Simulation summary

Formula; Symmetry; Case; Theory; Remark; Result
Ru2HfSi2; #139; -; DFT (PBEsol); -; "wavenumber of the lowest-lying optical phonon at the Brillouin zone centre (negative if imaginary) 83.08 cm-1; phonon-induced electrical resistivity parallel to the basal plane at room temperature 27.18 μΩ-cm; c-axis resistivity due to electron-phonon scattering at room temperature 14.35 μΩ-cm; e-ph coupling constant 0.429; electronic mean free path at room temperature 6.482 nm"
TiRhNi2; P4/mmm; -; SOGGA11; -; "DOS within ~0.4 eV of EF 0.907 states/eV per atom; spin polarization around the Fermi energy -13.04 %; max. atomic spin moment ms 0.194 μB"
ZrTiB4; #191; -; DFT (PBEsol); without LO-TO splitting; ω_max(Γ) 849 cm-1
SbGa3N2As2; #156; -; PET-MAD-S 1.6 (machine-learned potential); -; "Poisson's ratio (Voigt–Reuss–Hill average) 0.310; aggregate compressional wave velocity VP 3.809 km s⁻¹; polycrystalline transverse sound velocity 1.997 km s⁻¹; ΘD (elastic) 252.9 K"
delafossite CuYO2; #166; -1% biaxial strain in the (11-20) plane; r2SCAN meta-GGA; -; "E(ε) − E(0) 2.560 meV atom⁻¹; mean in-plane normal stress in the tension-positive convention -2.696 GPa"
GaIrMo4Nb2; #6; -; r2SCAN meta-GGA; -; computed Eg 0.00 eV
AgCoB; P4/nmm; on the lattice of MgCoB; r2SCAN meta-GGA; -; "DOS within ~0.2 eV of EF 0.435 states/eV per atom; orientationally averaged unscreened plasma frequency 4.889 eV; ħω_p,ab 4.948 eV; c-axis unscreened plasma energy 4.768 eV; direction-averaged resistivity scaling figure of merit (ρ0λ) 10.73 10⁻¹⁶ Ω m²; ρλ perpendicular to the c-axis 10.66 10⁻¹⁶ Ω m²"
Ta2AlB; P63/mmc; -; DFT (PBEsol); -; formation energy from the elements -0.48 eV atom⁻¹